When a surface Ir atom (bonded to H and 9 Ir; 1.2 Å below the adsorbate-free surface's top heavy atom; one of 3 alike) beside intact adsorbed GaEt3 on Ir(111), with a quarter layer of O in fcc hollows (2×2) (coverage 0.98 per nm²) is calculated with RPBE ΔSCF on r²SCAN+rVV10 geometries (remark: its lab check passed, but had no case like this; at best metastable, as a reacted form is lower), the core-level Ir 4f7/2 binding energy (from the Fermi level, calibrated to one measured line) is 60.22 eV and the core-level Ir 4f7/2 binding-energy shift (relative to the substrate's own line) is -0.59 eV.